First-principles data

* gaseous GaMe3(C2H4), name: (ethylene)trimethylgallium: binary-encounter-Bethe (BEB) theory on Hartree-Fock orbitals with an ωB97M-V threshold (remark: not checked against measurements) total electron-impact ionization cross section at 70 eV 17.6 Å², total electron-impact ionization cross section at 100 eV 17.1 Å², total electron-impact ionization cross section at 200 eV 13.5 Å², total electron-impact ionization cross section at 500 eV 8.06 Å², total electron-impact ionization cross section at 1000 eV 4.95 Å²
* gaseous InMe2(tBu), name: (tert-butyl)dimethylindium: binary-encounter-Bethe (BEB) theory on Hartree-Fock orbitals with an ωB97M-V threshold (remark: not checked against measurements) total electron-impact ionization cross section at 70 eV 21.1 Å², total electron-impact ionization cross section at 100 eV 20.5 Å², total electron-impact ionization cross section at 200 eV 16.4 Å², total electron-impact ionization cross section at 500 eV 9.69 Å², total electron-impact ionization cross section at 1000 eV 5.91 Å²
* gaseous GaMe2(nBu), name: butyldimethylgallium: binary-encounter-Bethe (BEB) theory on Hartree-Fock orbitals with an ωB97M-V threshold (remark: not checked against measurements) total electron-impact ionization cross section at 70 eV 19.7 Å², total electron-impact ionization cross section at 100 eV 19.2 Å², total electron-impact ionization cross section at 200 eV 15.3 Å², total electron-impact ionization cross section at 500 eV 9.11 Å², total electron-impact ionization cross section at 1000 eV 5.59 Å²
* gaseous MoO2(OH), name: hydroxodioxomolybdenum: binary-encounter-Bethe (BEB) theory on Hartree-Fock orbitals with an ωB97M-V threshold (remark: not checked against measurements; Hartree-Fock's electronic state may differ from DFT's) total electron-impact ionization cross section at 70 eV 7.82 Å², total electron-impact ionization cross section at 100 eV 8.09 Å², total electron-impact ionization cross section at 200 eV 7.04 Å², total electron-impact ionization cross section at 500 eV 4.46 Å², total electron-impact ionization cross section at 1000 eV 2.78 Å²
* gaseous ReOCl2, name: dichlorooxorhenium: binary-encounter-Bethe (BEB) theory on Hartree-Fock orbitals with an ωB97M-V threshold (remark: not checked against measurements; Hartree-Fock's electronic state may differ from DFT's) total electron-impact ionization cross section at 70 eV 11.2 Å², total electron-impact ionization cross section at 100 eV 11.0 Å², total electron-impact ionization cross section at 200 eV 8.93 Å², total electron-impact ionization cross section at 500 eV 5.33 Å², total electron-impact ionization cross section at 1000 eV 3.26 Å²
* gaseous SiCl(OMe)2, name: chlorodimethoxosilicon: binary-encounter-Bethe (BEB) theory on Hartree-Fock orbitals with an ωB97M-V threshold (remark: not checked against measurements) total electron-impact ionization cross section at 70 eV 13.8 Å², total electron-impact ionization cross section at 100 eV 13.6 Å², total electron-impact ionization cross section at 200 eV 11.1 Å², total electron-impact ionization cross section at 500 eV 6.59 Å², total electron-impact ionization cross section at 1000 eV 4.02 Å²
* gaseous RhF(NH2), name: amidofluororhodium: binary-encounter-Bethe (BEB) theory on Hartree-Fock orbitals with an ωB97M-V threshold (remark: not checked against measurements; its ionization threshold is unsure; Hartree-Fock's electronic state may differ from DFT's; a ground state's spin is unsure) total electron-impact ionization cross section at 70 eV 7.90 Å², total electron-impact ionization cross section at 100 eV 8.09 Å², total electron-impact ionization cross section at 200 eV 6.99 Å², total electron-impact ionization cross section at 500 eV 4.42 Å², total electron-impact ionization cross section at 1000 eV 2.76 Å²
* gaseous RhI4, name: rhodium tetraiodide: binary-encounter-Bethe (BEB) theory on Hartree-Fock orbitals with an ωB97M-V threshold (remark: not checked against measurements; its ionization threshold is unsure; Hartree-Fock's electronic state may differ from DFT's) total electron-impact ionization cross section at 70 eV 23.5 Å², total electron-impact ionization cross section at 100 eV 21.8 Å², total electron-impact ionization cross section at 200 eV 16.3 Å², total electron-impact ionization cross section at 500 eV 9.16 Å², total electron-impact ionization cross section at 1000 eV 5.46 Å²
* gaseous VH3, name: vanadium trihydride: binary-encounter-Bethe (BEB) theory on Hartree-Fock orbitals with an ωB97M-V threshold (remark: not checked against measurements; its ionization threshold is unsure; Hartree-Fock's electronic state may differ from DFT's) total electron-impact ionization cross section at 70 eV 5.52 Å², total electron-impact ionization cross section at 100 eV 5.22 Å², total electron-impact ionization cross section at 200 eV 4.07 Å², total electron-impact ionization cross section at 500 eV 2.40 Å², total electron-impact ionization cross section at 1000 eV 1.47 Å²
* gaseous W(O)H2, name: dihydridooxotungsten: binary-encounter-Bethe (BEB) theory on Hartree-Fock orbitals with an ωB97M-V threshold (remark: not checked against measurements; Hartree-Fock's electronic state may differ from DFT's) total electron-impact ionization cross section at 70 eV 6.78 Å², total electron-impact ionization cross section at 100 eV 6.65 Å², total electron-impact ionization cross section at 200 eV 5.40 Å², total electron-impact ionization cross section at 500 eV 3.25 Å², total electron-impact ionization cross section at 1000 eV 1.99 Å²
* gaseous Mo(NtBu)2H2, name: bis(tert-butylimido)dihydridomolybdenum: binary-encounter-Bethe (BEB) theory on Hartree-Fock orbitals with an ωB97M-V threshold (remark: not checked against measurements; Hartree-Fock's electronic state may differ from DFT's) total electron-impact ionization cross section at 70 eV 29.4 Å², total electron-impact ionization cross section at 100 eV 28.8 Å², total electron-impact ionization cross section at 200 eV 23.0 Å², total electron-impact ionization cross section at 500 eV 13.6 Å², total electron-impact ionization cross section at 1000 eV 8.24 Å²
* gaseous SbHBr2, name: dibromohydridoantimony: binary-encounter-Bethe (BEB) theory on Hartree-Fock orbitals with an ωB97M-V threshold (remark: not checked against measurements) total electron-impact ionization cross section at 70 eV 12.6 Å², total electron-impact ionization cross section at 100 eV 11.6 Å², total electron-impact ionization cross section at 200 eV 8.53 Å², total electron-impact ionization cross section at 500 eV 4.71 Å², total electron-impact ionization cross section at 1000 eV 2.78 Å²
* gaseous Te(OEt)2, name: diethoxotellurium: binary-encounter-Bethe (BEB) theory on Hartree-Fock orbitals with an ωB97M-V threshold (remark: not checked against measurements) total electron-impact ionization cross section at 70 eV 18.0 Å², total electron-impact ionization cross section at 100 eV 17.6 Å², total electron-impact ionization cross section at 200 eV 14.1 Å², total electron-impact ionization cross section at 500 eV 8.30 Å², total electron-impact ionization cross section at 1000 eV 5.04 Å²
* gaseous Si(OtBu)2, name: bis(tert-butoxo)silicon: binary-encounter-Bethe (BEB) theory on Hartree-Fock orbitals with an ωB97M-V threshold (remark: not checked against measurements) total electron-impact ionization cross section at 70 eV 26.1 Å², total electron-impact ionization cross section at 100 eV 25.7 Å², total electron-impact ionization cross section at 200 eV 20.6 Å², total electron-impact ionization cross section at 500 eV 12.2 Å², total electron-impact ionization cross section at 1000 eV 7.42 Å²
* gaseous NiCl2(PH3), name: dichloro(phosphine)nickel: binary-encounter-Bethe (BEB) theory on Hartree-Fock orbitals with an ωB97M-V threshold (remark: not checked against measurements; its ionization threshold is unsure; Hartree-Fock's electronic state may differ from DFT's) total electron-impact ionization cross section at 70 eV 13.3 Å², total electron-impact ionization cross section at 100 eV 12.9 Å², total electron-impact ionization cross section at 200 eV 10.3 Å², total electron-impact ionization cross section at 500 eV 6.16 Å², total electron-impact ionization cross section at 1000 eV 3.79 Å²
* gaseous AsH(iPr), name: hydrido(isopropyl)arsenic: binary-encounter-Bethe (BEB) theory on Hartree-Fock orbitals with an ωB97M-V threshold (remark: not checked against measurements) total electron-impact ionization cross section at 70 eV 12.5 Å², total electron-impact ionization cross section at 100 eV 11.9 Å², total electron-impact ionization cross section at 200 eV 9.12 Å², total electron-impact ionization cross section at 500 eV 5.20 Å², total electron-impact ionization cross section at 1000 eV 3.12 Å²
* gaseous RuF2(CO), name: carbonyldifluororuthenium: binary-encounter-Bethe (BEB) theory on Hartree-Fock orbitals with an ωB97M-V threshold (remark: not checked against measurements; Hartree-Fock's electronic state may differ from DFT's) total electron-impact ionization cross section at 70 eV 8.14 Å², total electron-impact ionization cross section at 100 eV 8.63 Å², total electron-impact ionization cross section at 200 eV 7.80 Å², total electron-impact ionization cross section at 500 eV 5.09 Å², total electron-impact ionization cross section at 1000 eV 3.23 Å²
* gaseous MgCl(NH2), name: amidochloromagnesium: binary-encounter-Bethe (BEB) theory on Hartree-Fock orbitals with an ωB97M-V threshold (remark: not checked against measurements) total electron-impact ionization cross section at 70 eV 8.62 Å², total electron-impact ionization cross section at 100 eV 8.19 Å², total electron-impact ionization cross section at 200 eV 6.27 Å², total electron-impact ionization cross section at 500 eV 3.58 Å², total electron-impact ionization cross section at 1000 eV 2.14 Å²
* gaseous iBu, name: isobutyl radical: binary-encounter-Bethe (BEB) theory on Hartree-Fock orbitals with an ωB97M-V threshold (remark: not checked against measurements) total electron-impact ionization cross section at 70 eV 10.8 Å², total electron-impact ionization cross section at 100 eV 10.5 Å², total electron-impact ionization cross section at 200 eV 8.32 Å², total electron-impact ionization cross section at 500 eV 4.85 Å², total electron-impact ionization cross section at 1000 eV 2.93 Å²
* gaseous SnHMe3, name: hydridotrimethyltin: binary-encounter-Bethe (BEB) theory on Hartree-Fock orbitals with an ωB97M-V threshold (remark: not checked against measurements) total electron-impact ionization cross section at 70 eV 13.6 Å², total electron-impact ionization cross section at 100 eV 12.9 Å², total electron-impact ionization cross section at 200 eV 9.87 Å², total electron-impact ionization cross section at 500 eV 5.61 Å², total electron-impact ionization cross section at 1000 eV 3.35 Å²
* gaseous Mg(SMe)2, name: bis(methanethiolato)magnesium: binary-encounter-Bethe (BEB) theory on Hartree-Fock orbitals with an ωB97M-V threshold (remark: not checked against measurements) total electron-impact ionization cross section at 70 eV 16.7 Å², total electron-impact ionization cross section at 100 eV 15.5 Å², total electron-impact ionization cross section at 200 eV 11.6 Å², total electron-impact ionization cross section at 500 eV 6.49 Å², total electron-impact ionization cross section at 1000 eV 3.85 Å²
* gaseous Zr(vinyl)(OMe)3, name: trimethoxo(vinyl)zirconium: binary-encounter-Bethe (BEB) theory on Hartree-Fock orbitals with an ωB97M-V threshold (remark: not checked against measurements; Hartree-Fock's electronic state may differ from DFT's) total electron-impact ionization cross section at 70 eV 21.5 Å², total electron-impact ionization cross section at 100 eV 21.3 Å², total electron-impact ionization cross section at 200 eV 17.5 Å², total electron-impact ionization cross section at 500 eV 10.5 Å², total electron-impact ionization cross section at 1000 eV 6.43 Å²
* gaseous MoCl2(CO)3, name: tricarbonyldichloromolybdenum: binary-encounter-Bethe (BEB) theory on Hartree-Fock orbitals with an ωB97M-V threshold (remark: not checked against measurements; Hartree-Fock's electronic state may differ from DFT's; a ground state's spin is unsure) total electron-impact ionization cross section at 70 eV 17.5 Å², total electron-impact ionization cross section at 100 eV 17.5 Å², total electron-impact ionization cross section at 200 eV 14.4 Å², total electron-impact ionization cross section at 500 eV 8.76 Å², total electron-impact ionization cross section at 1000 eV 5.38 Å²
* gaseous InO2, name: indium dioxide: binary-encounter-Bethe (BEB) theory on Hartree-Fock orbitals with an ωB97M-V threshold (remark: not checked against measurements) total electron-impact ionization cross section at 70 eV 6.39 Å², total electron-impact ionization cross section at 100 eV 6.58 Å², total electron-impact ionization cross section at 200 eV 5.79 Å², total electron-impact ionization cross section at 500 eV 3.74 Å², total electron-impact ionization cross section at 1000 eV 2.37 Å²
* gaseous VCl3(SH), name: trichloro(sulfanyl)vanadium: binary-encounter-Bethe (BEB) theory on Hartree-Fock orbitals with an ωB97M-V threshold (remark: not checked against measurements; its ionization threshold is unsure; Hartree-Fock's electronic state may differ from DFT's) total electron-impact ionization cross section at 70 eV 15.1 Å², total electron-impact ionization cross section at 100 eV 14.7 Å², total electron-impact ionization cross section at 200 eV 11.6 Å², total electron-impact ionization cross section at 500 eV 6.76 Å², total electron-impact ionization cross section at 1000 eV 4.09 Å²
* gaseous Ga(allyl)3, name: tris(allyl)gallium: binary-encounter-Bethe (BEB) theory on Hartree-Fock orbitals with an ωB97M-V threshold (remark: not checked against measurements) total electron-impact ionization cross section at 70 eV 25.2 Å², total electron-impact ionization cross section at 100 eV 24.4 Å², total electron-impact ionization cross section at 200 eV 19.4 Å², total electron-impact ionization cross section at 500 eV 11.5 Å², total electron-impact ionization cross section at 1000 eV 7.04 Å²
* gaseous In(vinyl)3, name: trivinylindium: binary-encounter-Bethe (BEB) theory on Hartree-Fock orbitals with an ωB97M-V threshold (remark: not checked against measurements) total electron-impact ionization cross section at 70 eV 18.9 Å², total electron-impact ionization cross section at 100 eV 18.3 Å², total electron-impact ionization cross section at 200 eV 14.6 Å², total electron-impact ionization cross section at 500 eV 8.65 Å², total electron-impact ionization cross section at 1000 eV 5.28 Å²
* gaseous MoH2Cl2, name: dichlorodihydridomolybdenum: binary-encounter-Bethe (BEB) theory on Hartree-Fock orbitals with an ωB97M-V threshold (remark: not checked against measurements; Hartree-Fock's electronic state may differ from DFT's) total electron-impact ionization cross section at 70 eV 11.1 Å², total electron-impact ionization cross section at 100 eV 10.8 Å², total electron-impact ionization cross section at 200 eV 8.49 Å², total electron-impact ionization cross section at 500 eV 4.95 Å², total electron-impact ionization cross section at 1000 eV 2.99 Å²
* gaseous CFBr2I, name: dibromofluoroiodomethane: binary-encounter-Bethe (BEB) theory on Hartree-Fock orbitals with an ωB97M-V threshold (remark: not checked against measurements) total electron-impact ionization cross section at 70 eV 14.6 Å², total electron-impact ionization cross section at 100 eV 13.9 Å², total electron-impact ionization cross section at 200 eV 10.7 Å², total electron-impact ionization cross section at 500 eV 6.17 Å², total electron-impact ionization cross section at 1000 eV 3.71 Å²
* gaseous AlMe2Et, name: ethyldimethylaluminium: binary-encounter-Bethe (BEB) theory on Hartree-Fock orbitals with an ωB97M-V threshold (remark: not checked against measurements) total electron-impact ionization cross section at 70 eV 14.9 Å², total electron-impact ionization cross section at 100 eV 14.3 Å², total electron-impact ionization cross section at 200 eV 11.0 Å², total electron-impact ionization cross section at 500 eV 6.33 Å², total electron-impact ionization cross section at 1000 eV 3.80 Å²
* gaseous ZrCp2Me2, name: bis(cyclopentadienyl)dimethylzirconium: binary-encounter-Bethe (BEB) theory on Hartree-Fock orbitals with an ωB97M-V threshold (remark: not checked against measurements; Hartree-Fock's electronic state may differ from DFT's) total electron-impact ionization cross section at 70 eV 31.8 Å², total electron-impact ionization cross section at 100 eV 30.8 Å², total electron-impact ionization cross section at 200 eV 24.3 Å², total electron-impact ionization cross section at 500 eV 14.2 Å², total electron-impact ionization cross section at 1000 eV 8.59 Å²
* gaseous WCl, name: tungsten monochloride: binary-encounter-Bethe (BEB) theory on Hartree-Fock orbitals with an ωB97M-V threshold (remark: not checked against measurements; its ionization threshold is unsure; Hartree-Fock's electronic state may differ from DFT's) total electron-impact ionization cross section at 70 eV 9.31 Å², total electron-impact ionization cross section at 100 eV 8.77 Å², total electron-impact ionization cross section at 200 eV 6.72 Å², total electron-impact ionization cross section at 500 eV 3.85 Å², total electron-impact ionization cross section at 1000 eV 2.31 Å²